Simulation summary

According to r2SCAN, C (space group Fd-3m) (in tension along [100], other stresses relaxed) has a distance between the C-C neighbours that the load stretches most (at 27.5% tensile strain) of 1.704 Å, a distance between the C-C neighbours that the load stretches most (at 30% tensile strain) of 1.722 Å, a distance between the C-C neighbours that the load stretches most (at 32.5% tensile strain) of 1.742 Å, a distance between the C-C neighbours that the load stretches most (at 35% tensile strain) of 1.761 Å, a distance between the C-C neighbours that the load stretches most (at 37.5% tensile strain) of 1.781 Å and a distance between the C-C neighbours that the load stretches most (at 40% tensile strain) of 1.802 Å.